Task: estimate the r2SCAN result for CrMn6Ge6 (P6/mmm).
Answer: spontaneous magnetization 0.63 T and spin polarization P at the Fermi energy -36 %

Q: What does r2SCAN give for monoclinic CuNa$_2$O$_4$Rh (P2/m)?
A: The spontaneous magnetization is 0.28 T and the spin polarization P at the Fermi energy is -100 %.

Task: estimate the r2SCAN result for tetragonal CoMo$_4$Ta$_5$ (P4/mmm).
Answer: spontaneous magnetization 0.088 T and spin polarization P at the Fermi energy 20 %

Task: estimate the r2SCAN result for cubic AlCr$_4$Se$_8$ (F$\bar{4}$3m).
Answer: spontaneous magnetization 0.45 T and spin polarization P at the Fermi energy 100 %

Task: estimate the r2SCAN result for tetragonal HfPt$_6$V (P4/mmm).
Answer: spontaneous magnetization 0.15 T and spin polarization P at the Fermi energy 41 %

Task: estimate the r2SCAN result for U3Si (I4/mcm).
Answer: spontaneous magnetization 0.25 T and spin polarization P at the Fermi energy 32 %

Q: What does r²SCAN+rVV10 give for cubic Ba$_3$GaO (Pm$\bar{3}$m)?
A: The spontaneous magnetization is 0.054 T and the spin polarization P at the Fermi energy is -38 %.

Q: What does r²SCAN+U give for orthorhombic Cu$_2$F$_6$Rh (Pnnm)?
A: The spontaneous magnetization is 0.10 T and the spin polarization P at the Fermi energy is -100 %.

Task: estimate the r²SCAN+U result for monoclinic Bi$_2$MgO$_6$V (P2$_1$/c).
Answer: spontaneous magnetization 0.096 T

Q: What does r2SCAN give for orthorhombic GaMnSe$_3$ (Pnma)?
A: The spontaneous magnetization is 0.38 T and the spin polarization P at the Fermi energy is 100 %.

Task: estimate the r2SCAN result for Fe5Al (Cmmm).
Answer: spontaneous magnetization 2.06 T and spin polarization P at the Fermi energy -50 %

Task: estimate the r2SCAN result for D019 Fe3Ga (P63/mmc).
Answer: spontaneous magnetization 1.76 T and spin polarization P at the Fermi energy -22 %

Q: What does r²SCAN+rVV10 give for orthorhombic CeMgS$_3$Tl (Pnma)?
A: The spontaneous magnetization is 0.079 T.

Task: estimate the r²SCAN+rVV10 result for GaCr3Te6 (P3m1).
Answer: spontaneous magnetization 0.38 T and spin polarization P at the Fermi energy 73 %

Q: What does r2SCAN give for Mg14MnCu (P-6m2)?
A: The spontaneous magnetization is 0.14 T and the spin polarization P at the Fermi energy is -12 %.

Q: What does r²SCAN+rVV10 give for Y5AlBi2 (Pnma)?
A: The spontaneous magnetization is 0.099 T and the spin polarization P at the Fermi energy is 28 %.

Task: estimate the r2SCAN result for Zr2Co6C (Fm-3m).
Answer: spontaneous magnetization 0.22 T and spin polarization P at the Fermi energy -82 %

Task: estimate the r2SCAN result for orthorhombic CoNi$_4$Pt (Imma).
Answer: spontaneous magnetization 0.88 T and spin polarization P at the Fermi energy -75 %

Task: estimate the r²SCAN+U+rVV10 result for triclinic Br$_8$LaMnTl$_2$ (P$\bar{1}$).
Answer: spontaneous magnetization 0.12 T

Task: estimate the r²SCAN+U result for CoFe(PO4)2 (P1).
Answer: spontaneous magnetization 0.028 T

Q: What does r2SCAN give for orthorhombic Co$_6$Fe$_5$Ge (Immm)?
A: The spontaneous magnetization is 2.14 T and the spin polarization P at the Fermi energy is 4 %.

Q: What does r2SCAN give for cubic Ba$_2$NbO$_6$Zn (Fm$\bar{3}$m)?
A: The spontaneous magnetization is 0.086 T and the spin polarization P at the Fermi energy is -91 %.

Task: estimate the r2SCAN result for TaMnFeCo (F-43m).
Answer: spontaneous magnetization 1.14 T and spin polarization P at the Fermi energy 76 %

Q: What does r²SCAN+U give for cubic CeO$_4$Pu$_2$ (Fd$\bar{3}$m)?
A: The spontaneous magnetization is 1.12 T and the spin polarization P at the Fermi energy is 96 %.